formula & space group & functional & lattice constant a [Å] & lattice constant c [Å] & density [g/cm³] & mean distance to the nearest neighbour [Å] & shortest distance between two atoms [Å] \\
\hline
Mg$_{5}$In$_{2}$Ga & I4/mmm, tetragonal & r2SCAN & 4.473 & 17.14 & 4.076 & 3.057 & 3.032 \\